First-principles data

We ran rev-vdW-DF2 on CoPtGe2Si2 in R-3m (on the lattice of CoNiGe2Si2) and found that its electronic DOS in a window of about ±0.2 eV centered on the Fermi energy is 0.199 states/eV per atom.

When HfTiW in Imma is calculated with PBEsol+DMFT, the calculated electronic band gap is 0.00 eV.